{"formula": "AgAuC2N2S2", "sg": "Cc", "xc": "PBEsol", "ΔH_f [eV per atom]": 0.3}
{"formula": "Cu2Ga5InP4S4", "sg": "I-42m", "xc": "SOGGA11", "ΔH_f [eV per atom]": -0.3}
{"formula": "CLaSc", "sg": "Pmmn", "xc": "r²SCAN", "ΔH_f [eV per atom]": -0.4}
{"formula": "Sc5PdNi4", "sg": "P4/mmm", "xc": "PBEsol", "ΔH_f [eV per atom]": -0.6}